Computed values

Q: What does harmonic transition-state theory on optB88-vdW//rev-vdW-DF2 give for the surface reaction MoOI2_ads → MoI2_ads + O_ads on single-crystal Mo(111) (remark: the same calculation in rev-vdW-DF2 missed its lab check on barriers; a bond is so stretched that an adsorbate may be little more than its pieces)?
A: The log10(kf/s⁻¹) at 200 °C is 5.8, the log10(kf/s⁻¹) at 300 °C is 7.1 and the log10(kf/s⁻¹) at 400 °C is 8.0.

Q: What does r2SCAN+rVV10 give for an interstitial oxygen atom (O_i) in cristobalite-like GeSe2 [I-42d, tetragonal]?
A: The r_min(O–Ge), charge state q = +2 is 1.82 angstrom and the r_min(O–Ge), charge state q = -2 is 1.83 angstrom.